Simulation summary

## Cd4SSe5Zn2 [P3m1, no. 156], -1% biaxial strain in the (0001) plane
GGA-PBEsol results
calculated electronic band gap: 0.6 eV